GaP, nearest-neighbor O$_{\mathrm{P}}$–V$_{\mathrm{Ga}}$ pair, charge 0, spin 1, about C3v symmetry, nucleus: P with 4 Ga at 2.36 to 2.39 Å, 3.93 Å from the atom with the most spin, mean of 6 alike | r2SCAN on HSE06 geometries (remark: the isotropic part lacks core polarization) | isotropic ³¹P hyperfine coupling a 18.0 MHz | axial ³¹P hyperfine coupling b (A∥ = a + 2b) 8.19 MHz